Calculated properties

## Zr3AlC2 MAX phase (P63/mmc), In substituting for Zr (6-fold site), 1 in 18
LDA results
remark: doubtful: it includes the strain energy of another functional's geometry
ΔE_sub: 5.5 eV

## D0c AlPt3, lead dopant on a platinum site (site 1 of 2), on 1 of 24 sublattice sites
PBEsol results
ΔE_sub: 1.4 eV

## InCuMg4 (C2/c), tin dopant on a magnesium site (13-fold site), on 1 of 16 sublattice sites
PET-MAD-S 1.6 (machine-learned potential) results
ΔE_sub: 0.2 eV

## 2H-tungsten(IV) selenide (P63/mmc), iridium dopant on a tungsten site, on 1 of 8 sublattice sites
r²SCAN+D3(BJ) results
ΔE_sub: 3.0 eV

## ZnAgBa4 (P4/mmm), magnesium dopant on a zinc site, on 1 of 4 sublattice sites
PET-OMat-S (machine-learned potential) results
ΔE_sub: 0.5 eV

## wurtzite ZnO (P63mc), Hf substituting for Zn, 1 in 18
MACE-MPA-0 (machine-learned potential) results
ΔE_sub: -2.6 eV

## Zr2Hf2N3 (P-1), sulfur dopant on a nitrogen site (next to 2 Hf and 4 Zr), on 1 of 12 sublattice sites
r²SCAN+D3(BJ)-ATM results
ΔE_sub: 2.1 eV

## MgNiSi (I4/mmm), Ge substituting for Si, 1 in 10
mBEEF results
remark: doubtful: it includes the strain energy of another functional's geometry
ΔE_sub: 0.0 eV

## Ta2Co6B (Fm-3m), N substituting for B, 1 in 4
r²SCAN+rVV10 results
ΔE_sub: 0.8 eV

## In7N3P3As (Cm), C substituting for P (site 1 of 3), 1 in 6
r2SCAN results
ΔE_sub: 3.0 eV

## Cu3RuO6 (R-3), manganese dopant on a ruthenium site (site 1 of 2), on 1 of 4 sublattice sites
PBEsol results
ΔE_sub: -1.6 eV

## Pd3V (Pm-3m), cobalt dopant on a palladium site, on 1 of 24 sublattice sites
r2SCAN results
remark: doubtful: the cells may differ in a second way, such as a distortion that only some of them made, so their differences needn't come from the stated change
ΔE_sub: 0.6 eV

## ordered RbAgSe0.5Te0.5 (P-6m2), platinum dopant on a silver site (next to 3 Te), on 1 of 8 sublattice sites
TM results
remark: doubtful: it includes the strain energy of another functional's geometry
ΔE_sub: 0.5 eV

## 6R-tantalum(IV) selenide, rhenium dopant on a tantalum site (site 2 of 2), on 1 of 8 sublattice sites
r2SCAN results
remark: doubtful: it includes the strain energy of another functional's geometry
ΔE_sub: 1.1 eV

## NiAs-type titanium(II) selenide, ruthenium dopant on a titanium site, on 1 of 18 sublattice sites
PBEsol results
ΔE_sub: 2.8 eV

## In2Si2O7 (Fd-3m), Te substituting for In, 1 in 8
PBEsol results
ΔE_sub: 4.3 eV

## B4NP2As (Cm), zinc dopant on a boron site (next to 3 As and 1 P), on 1 of 16 sublattice sites
PBEsol results
ΔE_sub: 2.3 eV

## InNiLi2 (F-43m), silver dopant on a lithium site (next to 4 Li and 4 Ni), on 1 of 16 sublattice sites
r2SCAN results
ΔE_sub: 0.1 eV

## Ir5Co3 (Cmmm), Al substituting for Co (next to 4 Co and 8 Ir), 1 in 12
r²SCAN+rVV10 results
ΔE_sub: -1.4 eV

## TiGeO4 (Pmc21), selenium dopant on an oxygen site (next to 2 Ge and 1 Ti), on 1 of 16 sublattice sites
PBEsol results
ΔE_sub: 3.1 eV

## Si (Ia-3), V substituting for Si, 1 in 64
PBEsol results
remark: doubtful
ΔE_sub: 1.3 eV

## ordered ZnSn0.5Si0.5P2 (I-4), lead dopant on a silicon site, on 1 of 5 sublattice sites
LDA results
remark: doubtful: it includes the strain energy of another functional's geometry
ΔE_sub: 1.3 eV

## In2Cu17 (R-3m), palladium dopant on a copper site (14-fold site), on 1 of 34 sublattice sites
SevenNet-0 (machine-learned potential) results
ΔE_sub: -0.6 eV

## molybdenum mononitride (P3m1), tungsten dopant on a molybdenum site, on 1 of 18 sublattice sites
PBEsol results
ΔE_sub: 0.3 eV

## ordered CsLi2As0.5Sb0.5 (Pmm2), zinc dopant on a lithium site (next to 1 As, 3 Li and 2 Sb), on 1 of 16 sublattice sites
r²SCAN+rVV10 results
ΔE_sub: 1.4 eV

## AlVAc2O6 (Fm-3m), cadmium dopant on an aluminum site, on 1 of 4 sublattice sites
r²SCAN+rVV10 results
remark: doubtful: it includes the strain energy of another functional's geometry
ΔE_sub: 6.2 eV

## rock-salt TiN (Fm-3m), Rh substituting for Ti, 1 in 16
LAK results
remark: doubtful: it includes the strain energy of another functional's geometry
ΔE_sub: 5.5 eV

## Nb4Ta2As3P3 (C2), silicon dopant on a phosphorus site (next to 3 Nb and 3 Ta), on 1 of 9 sublattice sites
r²SCAN+D3(BJ)-ATM results
ΔE_sub: 1.6 eV

## Ba2Pd4Sn3Bi (C222), Ga substituting for Sn (5-fold site), 1 in 9
HSE06 results
remark: doubtful: it includes the strain energy of another functional's geometry
ΔE_sub: 0.0 eV

## In2Pd7Ba3 (C2/m), lead dopant on an indium site, on 1 of 6 sublattice sites
PBEsol results
ΔE_sub: 0.6 eV

## In5GaP6 (P1), Si substituting for P (site 2 of 3), 1 in 18
HSE06 results
remark: doubtful: it includes the strain energy of another functional's geometry
ΔE_sub: 2.2 eV

## In9Y2La (P4/mmm), scandium dopant on an yttrium site, on 1 of 4 sublattice sites
optB88-vdW results
remark: doubtful: it includes the strain energy of another functional's geometry
ΔE_sub: 0.6 eV